Computed values

Calculations on GaAl7O12 (space group R-3) with r²SCAN yield a lattice thermal conductivity in its best direction at 600 K by the Boltzmann equation in r2SCAN of 9.54 W/(m K).
Calculations on the (210) surface plane of InSb₂Te (space group P4/mmm) with LDA yield a surface energy of 0.46 J/m².
With GGA-PBEsol, we obtain for 211 MAX phase Nb₂AlC a phonon-limited resistivity at 300 K along the best direction of 11.95 μΩ cm, a ratio of the highest to the lowest resistivity by direction of 4.55, a phonon-limited resistivity at 77 K by Ziman's formula of 1.53 μΩ cm, a rise of the phonon-limited resistivity with temperature at 300 K of 0.425 % per K, a Drude lifetime of the electrons at 300 K of 14.2 fs and a plasma energy in PBEsol of 4.62 eV.
Calculations on γ-Ti₃O₅ (space group C2/c) with r2SCAN+U yield a density of 4.26 g/cm³ and an energy above competing phases of 14 meV/atom. When Ti3O5 (C2/c) is measured, the density is 4.35 g/cm³ (γ, monoclinic, X-ray density).